Simulation summary

Crystal  Symmetry  Case  Functional  Remark  Result
orthorhombic Co3Al2B2  Cmmm, no. 65  (061) face, slab: large  learned potential, on a structure that it relaxed and DFT didn't  -  adsorption energy of O by a learned potential, on a structure that it relaxed and DFT didn't -1.01 eV
orthorhombic LaRu2SiC  Cmcm, no. 63  spin polarisation off  r2SCAN  -  volume 16 Å³ per atom
hexagonal Pd2BiPo  P-6m2, no. 187  (10-11) face  r2SCAN+rVV10  -  surface energy 0.9 J/m²
tetragonal HfTi2Al5  I4/mmm, no. 139  -  r2SCAN  -  net magnetic moment 0.0 μB per atom
Ca5Cr3O12  Pnma  -  r2SCAN  -  net magnetic moment 0.2 μB per atom
monoclinic ZrNi3Ge2  C2/m, no. 12  -  r2SCAN  -  formation energy -0.5 eV per atom
Be2PbGeP4  I-4  -  r2SCAN  -  density 4.57 g/cm³; energy above competing phases 121 meV/atom; cohesive energy 3.68 eV/atom
Ti2P  P-62m  (10-10) surface  r2SCAN  -  surface energy 1.9 J/m²
orthorhombic BiGaS3  Ama2, no. 40  neutral missing S atom (V_{S})  HSE06+D3  -  change of the net moment by a vacancy 0.00 μB
monoclinic Sn13O10F6  C2/c, no. 15  -  r2SCAN  -  shear modulus 8 GPa; Young's modulus 21 GPa
tetragonal Ta4CoBe  P4/mcc, no. 124  (332) face, spin polarisation off  r2SCAN  -  surface energy 2.9 J/m²
monoclinic RbBiCl4  P2/c, no. 13  -  r2SCAN+rVV10  -  shear modulus 7 GPa; Young's modulus 18 GPa
tetragonal ordered Mg0.25Hg0.25Zn0.5S  I-4, no. 82  -  HSE06  -  calculated least direct gap 2.59 eV; calculated band gap with spin-orbit coupling 2.57 eV; density 4.57 g/cm³; energy above competing phases 12 meV/atom
tetragonal RhPd3  I4/mmm, no. 139  -  r2SCAN  -  density 11.87 g/cm³; energy above competing phases 58 meV/atom; cohesive energy 4.38 eV/atom; states at Fermi level 0.87 per eV per atom
tetragonal Li3CuAg4  I4/mmm, no. 139  -  r2SCAN  -  density 7.11 g/cm³; energy above competing phases 35 meV/atom; cohesive energy 2.61 eV/atom; states at Fermi level 0.28 per eV per atom
monoclinic Sc2Ti2O7  C2/m, no. 12  ion: O, by: vacancy, directions: 1  r2SCAN (on a learned potential's structures, which DFT didn't relax again where its forces were small, with any size correction from that potential's own relaxations)  here with no correction for the supercell's size  migration barrier for O by vacancies along the easiest path 1.19 eV
trigonal Ge2P2Se5  P-3m1, no. 164  (11-23) face  r2SCAN+rVV10  perhaps lowered by a distortion  surface energy 0.3 J/m²
monoclinic CuCdAlS3  Cm, no. 8  -  r2SCAN+rVV10  -  net magnetic moment 0.0 μB per atom
PuSb3  C2/m  -  r2SCAN  -  largest atomic moment 5.16 μB; magnetisation 0.00 T; size of the spin polarisation at Fermi level 0.00 %; lead of parallel spins over the best other order -47 meV per magnetic atom
rhombohedral Nd2Mn4Ir13  R3m, no. 160  -  r2SCAN  4f moments left out  net magnetic moment 0.2 μB per atom
Bi2NiO6  P42/mnm  -  r2SCAN+U (on a learned potential's structures, which DFT didn't relax again where its forces were small, with any size correction from that potential's own relaxations)  -  migration barrier for O by vacancies in all three directions 1.18 eV
hexagonal HoMn6Ge6  P6/mmm, no. 191  (10-10) face  r2SCAN  -  surface energy 1.4 J/m²
TlCa12Bi7Ge12O48  R-3  -  r2SCANh  -  net magnetic moment 0.0 μB per atom
TlMnZrF7  Cmcm  -  r2SCAN+U  -  calculated least direct gap 4.66 eV; calculated band gap with spin-orbit coupling 4.36 eV